First-principles data

crystal	symmetry	method	result
Cr6CN	P-1	DFT-r2SCAN	number of electrons in occupied 3d states per Cr atom 4.9; centre of gravity of the occupied Cr 3d states with respect to the Fermi energy -2.34 eV; number of electrons in occupied 2p states per C atom 3.4; centre of gravity of the occupied C 2p states with respect to the Fermi energy -4.71 eV; number of electrons in occupied 2p states per N atom 4.2; centre of gravity of the occupied N 2p states with respect to the Fermi energy -6.31 eV
ScGa2	Imma, No. 74	DFT-r2SCAN	Drude plasma energy ħΩ_p 4.33 eV; root-mean-square Fermi velocity 4.91 ×10⁵ m/s; ρ0λ product 13.7 ×10⁻¹⁶ Ω m²; minimum plasma frequency 4.01 eV; ωp,max 4.85 eV; electrical resistivity times electron mean free path (ρ·λ) for transport along the best axis 10.4 ×10⁻¹⁶ Ω m²
C11H14ClN3O3S	P-1	r2SCAN+rVV10	me* at 11° from c 3.7 m0; conduction-band effective mass 12° off the bc-plane normal 20 m0
BaZn	Pm-3m, No. 221	DFT-r2SCAN	absorptive part ε2 of the interband dielectric function averaged from 800 to 2500 nm 21
Ca4Fe9O17	P1, No. 1	r2SCAN+U	Pugh ratio (K/G) 2.52; longitudinal acoustic velocity 7.14 km/s; shear-wave speed cs 3.63 km/s; average speed of sound 4.07 km/s; ΘD 532 K; theoretical minimum κL 1.5 W m-1 K-1
SrLaAgSe3	Pnma, No. 62	r2SCAN+rVV10	principal EFG component Vzz at the Ag site -2.35 ×10²¹ V/m²; ηQ(Ag) 0.86; principal EFG component Vzz at the Sr site -2.07 ×10²¹ V/m²; ηQ(Sr) 0.15; Sr NQCC (absolute value) 15.3 MHz; highest pure quadrupole resonance frequency of strontium 2.54 MHz
Na6MoBr12	R-3, No. 148	DFT-HSE06	theoretical minimum direct energy gap 1.38 eV; bandgap calculated with spin–orbit coupling (SOC) 1.16 eV; theoretical minimum direct band gap with spin-orbit coupling 1.19 eV
C14H15N3O3	P-1	r2SCAN+rVV10	me* 2.00 m0
NaFe3Cl12	R3c, No. 161	r2SCAN+U+rVV10	net magnetization 0.8 μB per atom
SrCa4Co2N4	P4/ncc, No. 130	r2SCAN shifted to the HSE06 gap	theoretical absorption onset energy minus bandgap 0.04 eV; photon energy at which the direct absorption coefficient reaches 10 μm⁻¹ 2.10 eV; 589 nm absorption coefficient due to k-conserving transitions 10 per μm; limiting efficiency of a 0.5-micrometre-thick solar cell based on the direct absorption spectrum 26.8 %
Na2LiSrBr5	Cmc21, No. 36	r2SCAN+rVV10	volume per atom 29 Å3/atom
SrCoTeO5	C2/c, No. 15	DFT-HSE06	theoretical energy gap 2.8 eV